Calculated properties

Crystal  Symmetry  Functional  Theoretical VBM–CBM gap [eV]
intermetallic TiRu$_{2}$Zn  Fm$\bar{3}$m, cubic  DFT-r2SCAN  0.00